{"formula": "(11-20) trigonal InGaAlP3 surface", "sg": "P3m1", "case": "film 8.0 angstroms in thickness", "xc": "PET-OMAD-S+D3(BJ) (machine-learned potential)", "surface energy [J/m2]": 1.08}
{"formula": "(010) orthorhombic WMn surface", "sg": "Cmm2", "case": "film 8.5 angstroms in thickness", "xc": "MACE-MPA-0 (machine-learned potential)", "surface energy [J/m2]": 2.60}